1. As<sub>2</sub>Se<sub>3</sub> (arsenic(III) selenide) (space group C2/m), Bi substituting for As, Wyckoff position 4i, 3-fold coordinated by Se, average bond length 2.47 Å: DD-RSH-CAM d<sub>NN</sub>(Bi–Se) at q = 0 2.69 Å, Bi off-site displacement, q = 0 0.32 Å